Formula & Space group & System & Method & Result \\
\hline
TiSn₄S₂Se₈ & P3m1, trigonal & point defect As_S (site 2 of 2), 1-in-6 replacement & r2SCAN+D3(BJ) & ΔE_sub 1.91 eV \\
TiNi₇ & Fm-3m, cubic & point defect V_Ti⁰, titanium-rich, 32 atoms/cell & MACE-MPA-0 (machine-learned potential) & energy of formation 2.66 eV \\
Mg₃Y₃AgZn₂ & P31m, trigonal & point defect V_Y⁰, simulation box of 27 atoms & r²SCAN & mean radial displacement of the defect's first coordination shell (positive outward) -0.011 Å; maximum host-atom displacement 0.156 Å \\
Sc₂BiSbTe₆ & Cm, monoclinic & - & HSEsol & calculated Eg 0.94 eV \\